{"formula": "Au8In", "sg": "I4/mmm", "case": "-0.75% uniaxial strain along [110]", "xc": "PET-OMat-S (machine-learned potential)", "volume [Å^3/atom]": 18.3}
{"formula": "BaCuO2", "sg": "P4/nmm", "xc": "r²SCAN", "remark": "doubtful", "density of states within about 0.2 eV of the Fermi energy [states/eV per atom]": 0.239, "largest atomic spin magnetic moment [μ_B]": 0.584}
{"formula": "triclinic C4H5N3O2", "sg": "P1, no. 1", "case": "uniaxial strain ∥ [010]: +2%", "xc": "HSE06+D3", "average electron effective mass [mₑ]": 2.75}
{"formula": "trigonal CuSbF6 (cuprous hexafluoroantimonate)", "sg": "P3m1, no. 156", "xc": "SevenNet-0 (machine-learned potential)", "heat of formation [eV/atom]": -1.96}